First-principles data

Crystal & Case & Method & Remark & Harmonic free energy of adsorption at 10 Pa (200 °C) [eV] & Harmonic free energy of adsorption at 10 Pa (300 °C) [eV] & Harmonic free energy of adsorption at 10 Pa (400 °C) [eV] \\
\hline
SiCl$_3$I adsorbed on the Si-terminated TiSi(210) surface (b < c < a) & - & r2SCAN+rVV10//rev-vdW-DF2 & the same calculation in rev-vdW-DF2 missed its lab check on binding energies & 0.44 & 0.69 & 0.94 \\
C$_2$H$_4$ adsorbed on the Mo(321) surface & - & r2SCAN+rVV10//rev-vdW-DF2 & the same calculation in rev-vdW-DF2 missed its lab check on binding energies & -0.89 & -0.63 & -0.36 \\
AlH(N(CH3)2)2 adsorbed on Al-terminated θ-CuAl2(001) & - & RPBE//rev-vdW-DF2 & the same calculation in rev-vdW-DF2 missed its lab check on binding energies & 0.31 & 0.63 & 0.94 \\
chd adsorbed on W(110) & chd: 1,3-cyclohexadiene & rev-vdW-DF2 & this method missed its lab check on binding energies & -1.42 & -1.13 & -0.84 \\
RhF$_6$ adsorbed on the Rh(111) surface & - & RPBE//rev-vdW-DF2 & the same calculation in rev-vdW-DF2 missed its lab check on binding energies & -1.86 & -1.62 & -1.39 \\
CHCOH adsorbed on the Cu(111) surface & - & optB88-vdW//rev-vdW-DF2 & the same calculation in rev-vdW-DF2 missed its lab check on binding energies & -0.50 & -0.23 & 0.04 \\
AlBr$_2$Cl adsorbed on the (110) facet of Al$_3$Ti with Al as the terminating layer & - & optB88-vdW//rev-vdW-DF2 & the same calculation in rev-vdW-DF2 missed its lab check on binding energies & -0.81 & -0.55 & -0.29 \\
cymene adsorbed on Ru(10-15) & cymene: p-cymene & optB88-vdW//rev-vdW-DF2 & the same calculation in rev-vdW-DF2 missed its lab check on binding energies & -1.29 & -0.97 & -0.66 \\
HI on Al/Sc-terminated Al$_3$Sc(111) & - & RPBE//rev-vdW-DF2 & the same calculation in rev-vdW-DF2 missed its lab check on binding energies & 0.94 & 1.15 & 1.36 \\
NHNH adsorbed on the Ni(111) surface & - & optB88-vdW//rev-vdW-DF2 & the same calculation in rev-vdW-DF2 missed its lab check on binding energies & -0.55 & -0.29 & -0.03 \\
HF adsorbed on the Pt(111) surface & - & optB88-vdW//rev-vdW-DF2 & the same calculation in rev-vdW-DF2 missed its lab check on binding energies & 0.65 & 0.82 & 0.98 \\
AlCpCl2 adsorbed on Al/Ir-terminated IrAl(110) & - & r2SCAN+rVV10//rev-vdW-DF2 & the same calculation in rev-vdW-DF2 missed its lab check on binding energies & -2.06 & -1.75 & -1.44 \\
SiCl$_3$N(C(CH$_3$)(NCH$_3$))(CH$_3$) adsorbed on the mixed Ni/Si-terminated NiSi(111) surface & - & r2SCAN+rVV10//rev-vdW-DF2 & the same calculation in rev-vdW-DF2 missed its lab check on binding energies; a lower, chelated state may have been missed & 0.13 & 0.47 & 0.80 \\
NiI2 adsorbed on Ni-terminated δ-Ni2Si(100) (axes b < a < c) & - & r2SCAN+rVV10//rev-vdW-DF2 & the same calculation in rev-vdW-DF2 missed its lab check on binding energies; some starts fell apart, so it may be short-lived & -3.23 & -2.96 & -2.68 \\
CO on the Si-terminated (021) facet of TiSi$_2$ in the C49 structure (axis convention a < c < b) & - & RPBE//rev-vdW-DF2 & the same calculation in rev-vdW-DF2 missed its lab check on binding energies & 0.46 & 0.69 & 0.92 \\
Al(CH3CH(CH2)CH3)2(CH2CHCH2) adsorbed on Al/Co-terminated CoAl(110) & - & rev-vdW-DF2 & this method missed its lab check on binding energies; a bond is so stretched that an adsorbate may be little more than its pieces; the program warned about an electronic state; some starts fell apart, so it may be short-lived & -1.69 & -1.38 & -1.07 \\